Relaxed structures from a DFT study of a neutral S atom on C's site in H-covered diamond(001)-2×1

They can include metastable forms and reference structures, such as a clean host or a free molecule. Learned potentials proposed many of the starting structures, and made any amorphous part.

A slab (C223H32S), relaxed in r2SCAN+rVV10 with the first 48 atoms held:
256
Lattice="10.0618 0 0 0 10.0618 0 0 0 25" pbc="T T F"
H 1.184 0 6
H 3.847 0 6
H 6.215 0 6
H 8.878 0 6
H 1.184 2.515 6
H 3.847 2.515 6
H 6.215 2.515 6
H 8.878 2.515 6
H 1.184 5.031 6
H 3.847 5.031 6
H 6.215 5.031 6
H 8.878 5.031 6
H 1.184 7.546 6
H 3.847 7.546 6
H 6.215 7.546 6
H 8.878 7.546 6
C 0.8 0 7.01
C 4.231 0 7.01
C 5.831 0 7.01
C 9.262 0 7.01
C 0.8 2.515 7.01
C 4.231 2.515 7.01
C 5.831 2.515 7.01
C 9.262 2.515 7.01
C 0.8 5.031 7.01
C 4.231 5.031 7.01
C 5.831 5.031 7.01
C 9.262 5.031 7.01
C 0.8 7.546 7.01
C 4.231 7.546 7.01
C 5.831 7.546 7.01
C 9.262 7.546 7.01
C 1.258 1.258 7.785
C 3.773 1.258 7.785
C 6.289 1.258 7.785
C 8.804 1.258 7.785
C 1.258 3.773 7.785
C 3.773 3.773 7.785
C 6.289 3.773 7.785
C 8.804 3.773 7.785
C 1.258 6.289 7.785
C 3.773 6.289 7.785
C 6.289 6.289 7.785
C 8.804 6.289 7.785
C 1.258 8.804 7.785
C 3.773 8.804 7.785
C 6.289 8.804 7.785
C 8.804 8.804 7.785
C 2.516 1.258 8.624
C 7.546 1.258 8.624
C 2.516 3.773 8.624
C 7.546 3.773 8.624
C 2.515 6.288 8.623
C 7.546 6.288 8.623
C 2.515 8.804 8.623
C 7.546 8.804 8.623
C 0 1.258 8.782
C 5.031 1.258 8.782
C 0 3.773 8.782
C 5.031 3.773 8.782
C 0 6.288 8.781
C 5.031 6.288 8.781
C 0 8.805 8.781
C 5.031 8.804 8.781
C 2.516 0.001 9.547
C 7.546 0.001 9.547
C 2.516 2.515 9.548
C 7.546 2.515 9.548
C 2.516 5.03 9.547
C 7.546 5.03 9.547
C 2.515 7.546 9.544
C 7.547 7.546 9.544
C 0 0.002 9.633
C 5.031 0.001 9.634
C 0 2.515 9.635
C 5.031 2.515 9.635
C 0 5.029 9.633
C 5.031 5.03 9.634
C 0 7.546 9.63
C 5.031 7.546 9.631
C 1.269 0.001 10.481
C 3.762 0 10.482
C 6.3 0 10.482
C 8.792 0.001 10.481
C 1.27 2.515 10.483
C 3.762 2.515 10.484
C 6.299 2.515 10.484
C 8.792 2.515 10.483
C 1.269 5.03 10.481
C 3.762 5.03 10.481
C 6.3 5.03 10.481
C 8.792 5.03 10.481
C 1.268 7.546 10.477
C 3.761 7.546 10.477
C 6.301 7.546 10.477
C 8.794 7.546 10.477
C 1.272 1.259 11.374
C 3.761 1.258 11.374
C 6.301 1.258 11.374
C 8.79 1.259 11.374
C 1.272 3.772 11.374
C 3.761 3.773 11.374
C 6.301 3.773 11.374
C 8.79 3.772 11.374
C 1.269 6.29 11.366
C 3.759 6.29 11.367
C 6.303 6.29 11.367
C 8.793 6.29 11.366
C 1.269 8.803 11.366
C 3.759 8.803 11.367
C 6.303 8.803 11.367
C 8.793 8.803 11.366
C 0 1.258 12.261
C 2.518 1.257 12.268
C 5.031 1.256 12.265
C 7.544 1.257 12.268
C 0 3.773 12.261
C 2.518 3.774 12.268
C 5.031 3.775 12.265
C 7.544 3.774 12.268
C 0 6.289 12.255
C 2.511 6.292 12.255
C 5.031 6.292 12.252
C 7.551 6.292 12.255
C 0 8.803 12.255
C 2.511 8.801 12.255
C 5.031 8.801 12.252
C 7.551 8.801 12.255
C 2.51 5.041 13.14
C 5.031 5.041 13.149
C 7.551 5.041 13.14
C 0 7.546 13.15
C 2.511 7.546 13.14
C 5.031 7.546 13.148
C 7.551 7.546 13.14
C 2.51 10.052 13.14
C 5.031 10.052 13.149
C 7.551 10.052 13.14
C 0 2.515 13.157
C 2.522 2.515 13.161
C 5.031 2.515 13.168
C 7.54 2.515 13.161
C 0 5.033 13.152
C 0 10.06 13.152
C 1.275 2.515 14.046
C 8.787 2.515 14.046
C 1.271 5.036 14.038
C 8.791 5.036 14.038
C 3.748 5.057 14.028
C 6.314 5.057 14.028
C 1.27 7.546 14.036
C 3.752 7.546 14.032
C 6.31 7.546 14.032
C 8.792 7.546 14.036
C 3.748 10.036 14.028
C 6.314 10.036 14.028
C 1.271 10.057 14.038
C 8.791 10.057 14.038
C 3.777 2.515 14.067
C 6.285 2.515 14.067
C 3.749 1.206 14.925
C 6.313 1.206 14.925
C 1.27 1.252 14.929
C 8.792 1.251 14.929
C 1.27 3.779 14.929
C 3.749 3.825 14.925
C 6.313 3.825 14.925
C 8.792 3.779 14.929
C 1.27 6.293 14.929
C 3.754 6.308 14.927
C 6.307 6.308 14.927
C 8.792 6.293 14.929
C 1.27 8.8 14.929
C 3.754 8.785 14.927
C 6.307 8.785 14.927
C 8.792 8.8 14.929
C 5.031 1.013 15.739
C 5.031 4.018 15.739
C 0 1.253 15.767
C 0 3.778 15.767
C 0 6.292 15.768
C 5.031 6.344 15.769
C 5.031 8.749 15.769
C 0 8.801 15.768
C 2.51 1.239 15.88
C 7.552 1.239 15.88
C 2.51 3.792 15.88
C 7.552 3.792 15.88
C 2.512 6.298 15.876
C 7.55 6.298 15.876
C 2.512 8.795 15.876
C 7.55 8.795 15.876
S 5.027 2.515 16.501
C 0 2.515 16.612
C 0 5.035 16.619
C 5.031 5.15 16.63
C 0 7.546 16.621
C 5.031 7.546 16.624
C 5.031 9.942 16.63
C 0 10.058 16.619
C 2.48 2.515 16.801
C 7.581 2.515 16.801
C 2.51 5.046 16.807
C 7.551 5.046 16.807
C 2.512 7.546 16.808
C 7.55 7.546 16.808
C 2.51 10.047 16.807
C 7.551 10.047 16.807
C 1.151 2.515 17.603
C 8.91 2.515 17.603
C 1.165 5.036 17.613
C 8.897 5.036 17.613
C 3.86 5.066 17.614
C 6.202 5.066 17.614
C 1.166 7.546 17.615
C 3.862 7.546 17.62
C 6.2 7.546 17.62
C 8.896 7.546 17.615
C 3.86 10.027 17.614
C 6.202 10.027 17.614
C 1.165 10.057 17.613
C 8.897 10.057 17.613
C 3.764 2.515 17.667
C 6.296 2.515 17.664
C 4.222 1.239 18.41
C 5.84 1.24 18.41
C 0.808 1.257 18.419
C 9.253 1.257 18.419
C 0.809 3.774 18.419
C 4.222 3.792 18.41
C 5.84 3.791 18.41
C 9.253 3.774 18.419
C 0.81 6.29 18.427
C 4.216 6.303 18.442
C 5.846 6.303 18.442
C 9.252 6.29 18.427
C 0.81 8.803 18.427
C 4.216 8.79 18.442
C 5.846 8.79 18.442
C 9.252 8.803 18.427
H 3.818 1.225 19.435
H 6.245 1.226 19.434
H 1.24 1.266 19.424
H 8.821 1.266 19.424
H 1.24 3.765 19.424
H 3.818 3.806 19.435
H 6.245 3.804 19.433
H 8.821 3.765 19.424
H 1.24 6.287 19.433
H 3.788 6.305 19.45
H 6.274 6.305 19.45
H 8.822 6.287 19.433
H 1.24 8.805 19.433
H 3.788 8.788 19.45
H 6.274 8.788 19.45
H 8.822 8.805 19.433

A slab (C223H32S), relaxed in r2SCAN+rVV10 with the first 48 atoms held:
256
Lattice="10.0618 0 0 0 10.0618 0 0 0 25" pbc="T T F"
H 1.184 0 6
H 3.847 0 6
H 6.215 0 6
H 8.878 0 6
H 1.184 2.515 6
H 3.847 2.515 6
H 6.215 2.515 6
H 8.878 2.515 6
H 1.184 5.031 6
H 3.847 5.031 6
H 6.215 5.031 6
H 8.878 5.031 6
H 1.184 7.546 6
H 3.847 7.546 6
H 6.215 7.546 6
H 8.878 7.546 6
C 0.8 0 7.01
C 4.231 0 7.01
C 5.831 0 7.01
C 9.262 0 7.01
C 0.8 2.515 7.01
C 4.231 2.515 7.01
C 5.831 2.515 7.01
C 9.262 2.515 7.01
C 0.8 5.031 7.01
C 4.231 5.031 7.01
C 5.831 5.031 7.01
C 9.262 5.031 7.01
C 0.8 7.546 7.01
C 4.231 7.546 7.01
C 5.831 7.546 7.01
C 9.262 7.546 7.01
C 1.258 1.258 7.785
C 3.773 1.258 7.785
C 6.289 1.258 7.785
C 8.804 1.258 7.785
C 1.258 3.773 7.785
C 3.773 3.773 7.785
C 6.289 3.773 7.785
C 8.804 3.773 7.785
C 1.258 6.289 7.785
C 3.773 6.289 7.785
C 6.289 6.289 7.785
C 8.804 6.289 7.785
C 1.258 8.804 7.785
C 3.773 8.804 7.785
C 6.289 8.804 7.785
C 8.804 8.804 7.785
C 2.515 1.258 8.624
C 7.547 1.258 8.624
C 2.515 3.773 8.624
C 7.547 3.773 8.624
C 2.515 6.289 8.623
C 7.547 6.289 8.624
C 2.515 8.804 8.623
C 7.547 8.804 8.624
C -0.001 1.258 8.782
C 5.032 1.258 8.782
C -0.001 3.773 8.782
C 5.032 3.773 8.782
C -0.001 6.288 8.781
C 5.032 6.289 8.781
C -0.001 8.804 8.781
C 5.032 8.804 8.781
C 2.515 0 9.546
C 7.547 0 9.547
C 2.515 2.515 9.546
C 7.547 2.515 9.547
C 2.515 5.031 9.546
C 7.547 5.031 9.547
C 2.515 7.546 9.545
C 7.547 7.546 9.546
C -0.001 0 9.633
C 5.032 0 9.633
C -0.001 2.515 9.633
C 5.032 2.515 9.633
C -0.001 5.031 9.633
C 5.032 5.031 9.633
C 5.032 7.546 9.632
C 10.061 7.546 9.631
C 1.267 0 10.481
C 3.762 -0.001 10.48
C 6.302 0 10.482
C 8.793 0 10.482
C 1.267 2.515 10.481
C 3.762 2.515 10.48
C 6.301 2.515 10.482
C 8.793 2.515 10.483
C 1.267 5.031 10.481
C 3.762 5.032 10.48
C 6.302 5.031 10.482
C 8.793 5.031 10.482
C 1.266 7.546 10.478
C 3.762 7.546 10.478
C 6.302 7.546 10.48
C 8.793 7.546 10.481
C 1.268 1.258 11.37
C 3.76 1.257 11.369
C 6.303 1.258 11.372
C 8.791 1.258 11.373
C 1.268 3.773 11.37
C 3.76 3.774 11.369
C 6.303 3.773 11.372
C 8.791 3.773 11.373
C 1.267 6.29 11.368
C 3.76 6.29 11.367
C 6.304 6.29 11.37
C 8.792 6.29 11.371
C 1.267 8.802 11.368
C 3.76 8.802 11.367
C 6.304 8.803 11.37
C 8.792 8.803 11.371
C 2.513 1.256 12.258
C 5.033 1.256 12.256
C 7.548 1.258 12.267
C 10.06 1.258 12.263
C 2.513 3.775 12.258
C 5.033 3.775 12.256
C 7.548 3.773 12.267
C 10.06 3.773 12.263
C 2.512 6.293 12.255
C 5.034 6.291 12.255
C 7.55 6.29 12.263
C 10.06 6.289 12.261
C 2.512 8.8 12.255
C 5.034 8.802 12.255
C 7.55 8.803 12.263
C 10.06 8.804 12.261
C 2.512 2.515 13.14
C 2.509 5.04 13.134
C 5.032 5.035 13.147
C 7.552 5.034 13.148
C 2.515 7.546 13.144
C 2.509 10.053 13.134
C 5.032 10.057 13.147
C 7.552 10.058 13.148
C 10.06 0.001 13.159
C 5.032 2.515 13.151
C 7.548 2.515 13.155
C 10.059 2.515 13.161
C 10.06 5.03 13.159
C 0 7.546 13.156
C 5.035 7.546 13.154
C 7.55 7.546 13.151
C 1.273 2.515 14.04
C 3.756 2.515 14.027
C 6.304 2.515 14.046
C 1.273 5.034 14.038
C 3.746 5.047 14.017
C 6.314 5.041 14.034
C 1.274 7.546 14.04
C 3.762 7.546 14.038
C 6.309 7.546 14.046
C 8.792 7.546 14.047
C 3.746 10.046 14.017
C 1.273 10.059 14.038
C 6.314 10.052 14.034
C 8.788 0.002 14.053
C 8.786 2.515 14.058
C 8.788 5.029 14.053
C 3.736 1.23 14.896
C 6.317 1.24 14.926
C 1.273 1.254 14.927
C 1.273 3.777 14.927
C 3.736 3.801 14.896
C 6.317 3.791 14.926
C 1.275 6.29 14.929
C 3.761 6.292 14.927
C 6.311 6.29 14.937
C 8.794 6.288 14.939
C 1.275 8.803 14.929
C 3.761 8.801 14.927
C 6.311 8.803 14.937
C 8.794 8.805 14.939
C 8.787 1.263 14.955
C 8.787 3.768 14.955
C 5.002 1.152 15.685
C 5.002 3.879 15.685
C 0.011 1.257 15.773
C 0.011 3.774 15.773
C 0.006 6.289 15.772
C 5.036 6.297 15.774
C 0.006 8.804 15.772
C 5.036 8.796 15.774
C 2.518 1.249 15.873
C 7.542 1.263 15.938
C 2.518 3.782 15.873
C 7.542 3.768 15.938
C 2.521 6.291 15.872
C 7.554 6.287 15.891
C 2.521 8.801 15.872
C 7.554 8.805 15.891
C 0.038 2.515 16.619
C 0.012 5.032 16.624
C 5.038 5.048 16.64
C 0.008 7.546 16.623
C 5.035 7.546 16.62
C 5.038 10.044 16.64
C 0.012 10.061 16.624
S 5.13 2.516 16.661
C 7.558 -0.001 16.832
C 2.508 2.515 16.804
C 2.523 5.039 16.8
C 7.558 5.032 16.832
C 2.522 7.546 16.8
C 7.555 7.546 16.812
C 2.523 10.054 16.8
C 7.604 2.515 16.956
C 3.866 0.001 17.627
C 8.918 0.005 17.628
C 1.194 2.515 17.601
C 8.977 2.515 17.616
C 1.188 5.035 17.608
C 3.866 5.03 17.627
C 8.918 5.026 17.628
C 1.18 7.546 17.61
C 3.867 7.546 17.611
C 6.204 7.546 17.61
C 8.907 7.546 17.622
C 1.188 10.057 17.608
C 6.219 0.011 17.651
C 3.774 2.515 17.729
C 6.219 5.02 17.651
C 6.716 2.515 18.341
C 0.852 1.253 18.418
C 9.307 1.263 18.434
C 0.852 3.778 18.418
C 9.307 3.768 18.434
C 0.831 6.29 18.422
C 4.225 6.294 18.427
C 5.849 6.298 18.424
C 9.271 6.288 18.431
C 0.831 8.802 18.422
C 4.225 8.799 18.427
C 5.849 8.794 18.424
C 9.271 8.805 18.431
C 4.182 1.245 18.48
C 4.182 3.786 18.48
C 5.923 1.226 18.608
C 5.924 3.805 18.608
H 1.298 1.254 19.417
H 8.857 1.3 19.427
H 8.857 3.731 19.427
H 1.298 3.777 19.417
H 1.267 6.291 19.426
H 3.796 6.299 19.433
H 6.275 6.313 19.431
H 8.847 6.286 19.44
H 1.267 8.802 19.426
H 3.796 8.794 19.433
H 6.275 8.78 19.431
H 8.847 8.806 19.44
H 3.745 1.209 19.481
H 3.745 3.822 19.481
H 6.072 0.893 19.642
H 6.072 4.138 19.642

A slab (C223H32S), relaxed in r2SCAN+rVV10 with the first 48 atoms held:
256
Lattice="10.0618 0 0 0 10.0618 0 0 0 25" pbc="T T F"
H 1.184 0 6
H 3.847 0 6
H 6.215 0 6
H 8.878 0 6
H 1.184 2.515 6
H 3.847 2.515 6
H 6.215 2.515 6
H 8.878 2.515 6
H 1.184 5.031 6
H 3.847 5.031 6
H 6.215 5.031 6
H 8.878 5.031 6
H 1.184 7.546 6
H 3.847 7.546 6
H 6.215 7.546 6
H 8.878 7.546 6
C 0.8 0 7.01
C 4.231 0 7.01
C 5.831 0 7.01
C 9.262 0 7.01
C 0.8 2.515 7.01
C 4.231 2.515 7.01
C 5.831 2.515 7.01
C 9.262 2.515 7.01
C 0.8 5.031 7.01
C 4.231 5.031 7.01
C 5.831 5.031 7.01
C 9.262 5.031 7.01
C 0.8 7.546 7.01
C 4.231 7.546 7.01
C 5.831 7.546 7.01
C 9.262 7.546 7.01
C 1.258 1.258 7.785
C 3.773 1.258 7.785
C 6.289 1.258 7.785
C 8.804 1.258 7.785
C 1.258 3.773 7.785
C 3.773 3.773 7.785
C 6.289 3.773 7.785
C 8.804 3.773 7.785
C 1.258 6.289 7.785
C 3.773 6.289 7.785
C 6.289 6.289 7.785
C 8.804 6.289 7.785
C 1.258 8.804 7.785
C 3.773 8.804 7.785
C 6.289 8.804 7.785
C 8.804 8.804 7.785
C 2.515 1.258 8.624
C 7.547 1.258 8.624
C 2.515 3.773 8.624
C 7.547 3.773 8.624
C 2.515 6.289 8.624
C 7.547 6.289 8.623
C 2.515 8.804 8.624
C 7.547 8.804 8.623
C 0.001 1.258 8.782
C 5.03 1.258 8.782
C 0.001 3.773 8.782
C 5.03 3.773 8.782
C 0.001 6.288 8.781
C 5.03 6.289 8.781
C 0.001 8.804 8.781
C 5.03 8.804 8.781
C 2.515 0 9.547
C 7.547 0 9.546
C 2.515 2.515 9.547
C 7.547 2.515 9.546
C 2.515 5.031 9.547
C 7.547 5.031 9.546
C 2.515 7.546 9.546
C 7.547 7.546 9.545
C 0.001 0 9.633
C 5.03 0 9.633
C 0.001 2.515 9.633
C 5.03 2.515 9.633
C 0.001 5.031 9.633
C 5.03 5.031 9.633
C 0.001 7.546 9.631
C 5.03 7.546 9.632
C 1.269 0 10.482
C 3.76 0 10.482
C 6.3 -0.001 10.48
C 8.794 0 10.481
C 1.269 2.515 10.483
C 3.76 2.515 10.482
C 6.3 2.515 10.48
C 8.794 2.515 10.481
C 1.269 5.031 10.482
C 3.76 5.031 10.482
C 6.3 5.032 10.48
C 8.794 5.031 10.481
C 1.268 7.546 10.481
C 3.76 7.546 10.48
C 6.3 7.546 10.478
C 8.796 7.546 10.478
C 1.27 1.258 11.373
C 3.758 1.258 11.372
C 6.301 1.257 11.369
C 8.794 1.258 11.37
C 1.27 3.773 11.373
C 3.758 3.773 11.372
C 6.301 3.774 11.369
C 8.794 3.773 11.37
C 1.27 6.29 11.371
C 3.758 6.29 11.37
C 6.301 6.29 11.367
C 8.794 6.29 11.368
C 1.27 8.803 11.371
C 3.758 8.803 11.37
C 6.301 8.802 11.367
C 8.794 8.802 11.368
C 0.002 1.258 12.263
C 2.514 1.258 12.267
C 5.029 1.256 12.256
C 7.548 1.256 12.258
C 0.002 3.773 12.263
C 2.514 3.773 12.267
C 5.029 3.775 12.256
C 7.548 3.775 12.258
C 0.002 6.289 12.261
C 2.512 6.29 12.263
C 5.028 6.291 12.255
C 7.55 6.293 12.255
C 0.002 8.804 12.261
C 2.512 8.803 12.263
C 5.028 8.802 12.255
C 7.55 8.8 12.255
C 7.55 2.515 13.14
C 2.51 5.034 13.148
C 5.03 5.035 13.147
C 7.553 5.04 13.134
C 7.547 7.546 13.144
C 2.51 10.058 13.148
C 5.03 10.057 13.147
C 7.553 10.053 13.134
C 0.002 0.001 13.159
C 0.003 2.515 13.161
C 2.513 2.515 13.155
C 5.03 2.515 13.151
C 0.002 5.03 13.159
C 0 7.546 13.156
C 2.511 7.546 13.151
C 5.027 7.546 13.154
C 3.758 2.515 14.046
C 6.306 2.515 14.027
C 8.789 2.515 14.04
C 3.747 5.041 14.034
C 6.316 5.047 14.017
C 8.789 5.034 14.037
C 1.27 7.546 14.047
C 3.753 7.546 14.046
C 6.3 7.546 14.038
C 8.788 7.546 14.04
C 6.316 10.046 14.017
C 3.747 10.052 14.034
C 8.789 10.059 14.037
C 1.274 0.002 14.053
C 1.276 2.515 14.058
C 1.274 5.029 14.053
C 3.745 1.24 14.926
C 6.326 1.23 14.895
C 8.789 1.254 14.927
C 3.745 3.791 14.926
C 6.326 3.801 14.895
C 8.789 3.777 14.927
C 1.268 6.288 14.939
C 3.751 6.29 14.937
C 6.301 6.292 14.927
C 8.787 6.29 14.929
C 1.268 8.805 14.939
C 3.751 8.803 14.937
C 6.301 8.801 14.927
C 8.787 8.803 14.929
C 1.275 1.263 14.955
C 1.275 3.768 14.955
C 5.06 1.152 15.685
C 5.06 3.878 15.685
C 10.051 1.257 15.773
C 10.051 3.774 15.773
C 5.026 6.297 15.774
C 10.055 6.289 15.772
C 5.026 8.796 15.774
C 10.055 8.804 15.772
C 7.544 1.249 15.873
C 2.52 1.263 15.938
C 2.52 3.768 15.938
C 7.544 3.782 15.873
C 2.507 6.287 15.891
C 7.54 6.291 15.872
C 2.507 8.805 15.891
C 7.54 8.801 15.872
C 10.024 2.515 16.619
C 5.023 5.048 16.64
C 10.049 5.032 16.624
C 5.026 7.546 16.62
C 10.054 7.546 16.623
C 5.023 10.045 16.64
C 10.049 10.061 16.624
S 4.932 2.515 16.661
C 2.504 -0.001 16.832
C 7.554 2.515 16.804
C 2.504 5.032 16.832
C 7.539 5.039 16.8
C 2.507 7.546 16.812
C 7.54 7.546 16.8
C 7.539 10.054 16.8
C 2.457 2.515 16.955
C 1.143 0.005 17.628
C 6.196 0.001 17.627
C 1.085 2.515 17.616
C 8.868 2.515 17.601
C 1.143 5.026 17.628
C 6.196 5.03 17.627
C 8.874 5.035 17.608
C 1.155 7.546 17.621
C 3.858 7.546 17.61
C 6.195 7.546 17.611
C 8.882 7.546 17.61
C 8.874 10.057 17.608
C 3.843 0.011 17.651
C 6.288 2.515 17.729
C 3.843 5.02 17.651
C 3.345 2.515 18.34
C 0.755 1.263 18.434
C 9.21 1.253 18.418
C 0.755 3.768 18.434
C 9.21 3.778 18.418
C 0.791 6.288 18.431
C 4.213 6.298 18.424
C 5.837 6.294 18.427
C 9.231 6.29 18.422
C 0.791 8.805 18.431
C 4.213 8.795 18.424
C 5.837 8.799 18.427
C 9.231 8.802 18.422
C 5.881 1.245 18.48
C 5.881 3.786 18.48
C 4.137 1.227 18.608
C 4.137 3.804 18.608
H 1.205 1.299 19.427
H 8.764 1.254 19.417
H 1.205 3.731 19.427
H 8.764 3.776 19.417
H 1.215 6.286 19.44
H 3.787 6.313 19.431
H 6.266 6.299 19.433
H 8.795 6.291 19.426
H 1.215 8.806 19.44
H 3.787 8.78 19.431
H 6.266 8.794 19.433
H 8.795 8.802 19.426
H 6.317 1.209 19.481
H 6.317 3.822 19.481
H 3.99 0.893 19.642
H 3.99 4.137 19.642

A slab (C223H32S), relaxed in r2SCAN+rVV10 with the first 48 atoms held:
256
Lattice="10.0618 0 0 0 10.0618 0 0 0 25" pbc="T T F"
H 1.184 0 6
H 3.847 0 6
H 6.215 0 6
H 8.878 0 6
H 1.184 2.515 6
H 3.847 2.515 6
H 6.215 2.515 6
H 8.878 2.515 6
H 1.184 5.031 6
H 3.847 5.031 6
H 6.215 5.031 6
H 8.878 5.031 6
H 1.184 7.546 6
H 3.847 7.546 6
H 6.215 7.546 6
H 8.878 7.546 6
C 0.8 0 7.01
C 4.231 0 7.01
C 5.831 0 7.01
C 9.262 0 7.01
C 0.8 2.515 7.01
C 4.231 2.515 7.01
C 5.831 2.515 7.01
C 9.262 2.515 7.01
C 0.8 5.031 7.01
C 4.231 5.031 7.01
C 5.831 5.031 7.01
C 9.262 5.031 7.01
C 0.8 7.546 7.01
C 4.231 7.546 7.01
C 5.831 7.546 7.01
C 9.262 7.546 7.01
C 1.258 1.258 7.785
C 3.773 1.258 7.785
C 6.289 1.258 7.785
C 8.804 1.258 7.785
C 1.258 3.773 7.785
C 3.773 3.773 7.785
C 6.289 3.773 7.785
C 8.804 3.773 7.785
C 1.258 6.289 7.785
C 3.773 6.289 7.785
C 6.289 6.289 7.785
C 8.804 6.289 7.785
C 1.258 8.804 7.785
C 3.773 8.804 7.785
C 6.289 8.804 7.785
C 8.804 8.804 7.785
C 2.515 1.257 8.624
C 7.547 1.257 8.623
C 2.515 3.773 8.623
C 7.546 3.773 8.623
C 2.515 6.289 8.624
C 7.546 6.29 8.623
C 2.515 8.804 8.624
C 7.546 8.804 8.622
C 0 1.258 8.782
C 5.031 1.256 8.782
C 0 3.774 8.782
C 5.031 3.773 8.782
C 0 6.29 8.782
C 5.031 6.289 8.782
C 0 8.805 8.782
C 5.031 8.804 8.782
C 2.516 2.515 9.546
C 7.547 2.514 9.545
C 2.515 5.032 9.546
C 7.546 5.032 9.545
C 2.515 7.548 9.548
C 7.545 7.549 9.545
C 2.516 10.061 9.548
C 7.548 10.059 9.545
C 0.001 0 9.634
C 0 2.516 9.633
C 5.032 2.514 9.633
C 5.031 5.031 9.633
C 10.061 5.033 9.633
C -0.001 7.549 9.634
C 5.03 7.547 9.634
C 5.032 10.06 9.634
C 1.27 0 10.483
C 8.793 0 10.482
C 1.269 2.516 10.481
C 3.763 2.513 10.48
C 6.303 2.511 10.479
C 8.792 2.516 10.48
C 1.268 5.034 10.48
C 3.762 5.031 10.481
C 6.3 5.03 10.481
C 8.79 5.035 10.479
C 1.269 7.55 10.482
C 3.761 7.547 10.483
C 6.299 7.546 10.482
C 8.789 7.552 10.479
C 3.762 10.059 10.482
C 6.304 10.056 10.479
C 6.309 1.247 11.364
C 1.272 1.257 11.371
C 3.764 1.253 11.369
C 8.793 1.257 11.371
C 1.269 3.776 11.367
C 3.762 3.77 11.367
C 6.304 3.77 11.367
C 8.789 3.776 11.367
C 1.267 6.294 11.369
C 3.759 6.289 11.371
C 6.3 6.289 11.371
C 8.783 6.299 11.364
C 1.271 8.806 11.377
C 3.76 8.802 11.377
C 6.302 8.801 11.375
C 8.791 8.807 11.375
C 5.045 1.24 12.245
C 10.047 6.307 12.245
C 0.001 1.261 12.259
C 2.517 1.254 12.264
C 7.551 1.255 12.264
C 2.515 3.773 12.258
C 5.036 3.762 12.25
C 7.546 3.773 12.264
C 10.057 3.784 12.25
C 2.514 6.292 12.264
C 5.029 6.285 12.259
C 7.542 6.292 12.264
C 0.002 8.812 12.266
C 2.515 8.804 12.274
C 5.029 8.797 12.266
C 7.546 8.804 12.268
C 2.522 2.513 13.139
C 5.054 2.483 13.124
C 7.552 2.513 13.149
C 10.06 2.522 13.146
C 2.509 5.033 13.139
C 5.033 5.024 13.146
C 7.54 5.033 13.149
C 10.038 5.064 13.124
C 0.005 0.01 13.165
C 2.519 0.001 13.161
C 7.551 0 13.153
C 2.512 7.545 13.161
C 5.025 7.536 13.165
C 7.542 7.546 13.153
C 10.057 7.556 13.159
C 5.036 10.052 13.159
C 8.796 0.006 14.049
C 1.268 2.534 14.03
C 3.798 2.464 13.999
C 6.312 2.502 14.039
C 8.795 2.521 14.045
C 3.763 5.012 14.03
C 6.297 5.025 14.045
C 8.781 5.044 14.039
C 1.233 5.083 13.999
C 6.296 7.54 14.049
C 8.787 7.553 14.047
C 6.306 10.056 14.047
C 1.282 0.016 14.061
C 3.749 7.53 14.061
C 1.268 7.56 14.057
C 3.763 10.048 14.057
C 3.86 3.687 14.829
C 1.171 3.859 14.828
C 3.781 1.239 14.95
C 6.312 1.25 14.937
C 8.802 1.267 14.939
C 6.312 3.761 14.936
C 8.781 3.785 14.936
C 1.25 6.307 14.949
C 6.291 6.28 14.939
C 8.78 6.296 14.937
C 6.301 8.798 14.937
C 8.792 8.81 14.937
C 1.287 1.287 14.962
C 3.744 6.259 14.962
C 1.273 8.817 14.953
C 3.758 8.791 14.953
C 5.048 1.241 15.791
C 0.015 1.275 15.788
C 5.049 3.742 15.779
C 10.044 3.804 15.779
C 5.016 6.271 15.787
C 10.045 6.305 15.79
C 5.033 8.792 15.785
C 10.06 8.816 15.785
C 2.543 1.241 15.933
C 7.557 1.257 15.879
S 2.515 3.773 15.925
C 7.546 3.773 15.877
C 2.488 6.305 15.932
C 7.536 6.289 15.879
C 2.516 8.804 15.912
C 7.546 8.804 15.875
C 0.005 0.013 16.636
C 0.029 2.534 16.64
C 5.002 5.013 16.64
C 5.026 7.533 16.636
C 10.045 7.561 16.643
C 5.048 10.047 16.643
C 5.053 2.487 16.657
C 10.04 5.059 16.657
C 7.561 2.516 16.803
C 7.532 5.03 16.804
C 7.537 7.55 16.8
C 2.501 7.559 16.848
C 2.53 10.05 16.849
C 7.556 10.058 16.8
C 2.598 2.402 17.017
C 2.434 5.144 17.016
C 1.16 0.006 17.646
C 8.888 0.011 17.614
C 6.233 2.503 17.631
C 8.9 2.526 17.616
C 6.193 5.02 17.616
C 8.86 5.044 17.631
C 3.871 7.541 17.646
C 6.205 7.536 17.614
C 8.863 7.564 17.619
C 6.23 10.044 17.619
C 1.171 2.512 17.701
C 3.925 2.465 17.732
C 3.86 5.034 17.701
C 1.106 5.081 17.732
C 1.133 7.561 17.658
C 3.898 10.047 17.659
C 5.914 1.229 18.448
C 9.23 1.265 18.431
C 5.876 3.767 18.445
C 9.217 3.779 18.445
C 5.862 6.281 18.431
C 9.179 6.318 18.448
C 5.87 8.786 18.433
C 9.222 8.822 18.433
C 4.314 1.214 18.509
C 0.781 1.252 18.476
C 0.773 3.789 18.502
C 4.259 3.757 18.502
C 0.717 6.332 18.508
C 4.25 6.294 18.476
C 0.782 8.819 18.452
C 4.249 8.789 18.452
H 6.385 1.223 19.436
H 8.778 1.27 19.427
H 6.333 3.782 19.438
H 8.76 3.764 19.438
H 6.315 6.276 19.427
H 8.709 6.323 19.436
H 6.311 8.777 19.435
H 8.782 8.831 19.435
H 1.185 1.226 19.492
H 3.907 1.192 19.524
H 1.164 3.787 19.524
H 3.867 3.759 19.524
H 3.846 6.32 19.492
H 1.124 6.354 19.524
H 1.199 8.817 19.464
H 3.832 8.791 19.464
